r²SCAN predicts that Tb$_2$Cu$_2$In intermetallic in P4/mbm has a bare conduction-electron plasma energy E$_p$ of 3.85 eV, a minimum Drude plasma frequency over polarization directions of 3.25 eV, an energy of the lowest-lying plasmon of 13.31 eV, a negative of the ratio of the real to the imaginary part of the permittivity at 633 nm of 0.14, a solar absorptance α$_s$ (opaque) of 42 % and a luminous transmittance T$_{lum}$ for a 10 nm thin film of 33 %.

r²SCAN gives Ni$_2$NbSn intermetallic in P6$_3$/mmc a bare conduction-electron plasma energy E$_p$ of 2.79 eV, a minimum Drude plasma frequency over polarization directions of 2.65 eV, an energy of the lowest-lying plasmon of 16.28 eV, a solar absorptance α$_s$ (opaque) of 47 %, a luminous transmittance T$_{lum}$ for a 10 nm thin film of 15 % and a hyperbolic bandwidth of 0.00 eV.